Simulation summary

formula & method & remark & result \\
\hline
P63/mmc BN(0001) on Fm-3m NiSi2(111) & r2SCAN+rVV10 & an idealized interface; this method failed its lab check & inverse interface capacitance with frozen ions 4.2 m²/F; added equivalent oxide thickness with frozen ions 1.5 Å \\
P63mc MoN(10-10) on I-43m Li3NbO4(100) & r2SCAN+rVV10 with HSE06 band edges & this method failed a lab check: a barrier's change between two metals on one substrate & electron barrier 0.83 eV; hole barrier 4.65 eV \\
YAg in contact with GaN(000-1) & r2SCAN with HSE06 band edges & this method failed its lab check & electron barrier 0.21 eV; hole barrier 2.94 eV \\
hexagonal Zr3Al3C5(0001) on orthorhombic KNbO3(100) & r2SCAN+rVV10 & - & shortest distance across 1.76 Å; interface dipole 0.59 eV \\
rutile-structured TiO2(100)/Re(0001) interface & r2SCAN+rVV10 & - & spacing 1.32 Å \\
TiSi2 in contact with Si(001), with segregated Sr & DFT (r2SCAN) & - & interface energy 1.41 J/m² \\
W(110) on Sr-ended SrVO3(001) (cubic perovskite structure) & r2SCAN+rVV10 & the interface didn't stay intact & work of separation 1.35 J/m²; work of adhesion (at most twice the metal's surface energy) 1.35 J/m²; contact angle 131 degrees; spacing 2.28 Å \\
cubic LiZn(111) on hexagonal Ti3Al(0001) & r2SCAN+rVV10 & - & work of separation 2.17 J/m²; shortest distance across 2.55 Å; contact potential -1.39 eV \\